First-principles data

## AgCuZnSiSe4 (I-4)
r2SCAN results
E_f: -0.45 eV/atom

## NbMo₂RuN₄ (No. 156)
PBEsol results
remark: doubtful
E_f: -0.49 eV/atom

## BaNa₂Y (No. 123)
HSE06 results
remark: doubtful: it relaxed to a cell whose proportions differ from the given one's by over 8%
E_f: 0.28 eV/atom

## MgHg₂ZnS₄ (No. 160)
r2SCAN+rVV10 results
E_f: -0.78 eV/atom

## InSnI2Br (Cm)
LDA results
remark: doubtful: it relaxed to a cell whose proportions differ from the given one's by over 8%
E_f: -0.92 eV/atom

## Sr2Ca2Mg2Sb3As (Cm)
r2SCAN results
E_f: -1.16 eV/atom

## CuAl3N2S2 (P-4m2)
optB88-vdW results
remark: doubtful: it includes the strain energy of another functional's geometry
E_f: -1.18 eV/atom

## Ga₄SiGe₃Te₄ (No. 8)
vdW-DF results
E_f: -0.27 eV/atom

## GaAl₄AsSb₄ (No. 160)
TM results
E_f: -0.07 eV/atom

## Sc₆InAgZn₄ (No. 139)
MACE-MPA-0 (machine-learned potential) results
E_f: -0.37 eV/atom

## Au3Zn2Al (Cmmm)
r2SCAN+D3(BJ)-ATM+SOC results
E_f: -0.26 eV/atom

## CaAs₂O₆ (No. 162)
MACE-MPA-0 (machine-learned potential) results
E_f: -1.95 eV/atom

## V5Ni (Cmmm)
HSE06 results
E_f: -0.05 eV/atom

## InB3PSb3 (Pmm2)
r2SCAN+rVV10 results
remark: doubtful: it includes the strain energy of another functional's geometry
E_f: 0.24 eV/atom

## InGa2Al2P5 (R3m)
PBEsol results
E_f: -0.42 eV/atom

## W₄Ru (No. 87)
r2SCAN results
E_f: 0.13 eV/atom

## ScHf₂B₆ (No. 191)
HSE06 results
remark: doubtful: it includes the strain energy of another functional's geometry
E_f: -1.05 eV/atom

## CuRh2Pt (I-4m2)
LDA results
remark: doubtful: it includes the strain energy of another functional's geometry
E_f: 0.00 eV/atom

## LaYCuGe (No. 38)
PET-MAD-S 1.6 (machine-learned potential) results
E_f: -0.63 eV/atom

## Na2PtO2 (P-3m1)
RPA@r2SCAN results
remark: doubtful: it includes the strain energy of another functional's geometry
E_f: -0.63 eV/atom

## SnClBr₃ (No. 9)
rVV10 results
E_f: -0.92 eV/atom

## BaBi₂S₄ (No. 63)
LDA results
remark: doubtful: it includes the strain energy of another functional's geometry
E_f: -1.00 eV/atom

## Cs₂SiAsP (No. 46)
r2SCAN results
E_f: -0.62 eV/atom

## Rb₂SCl₄IBr (No. 107)
PBEsol results
E_f: -1.03 eV/atom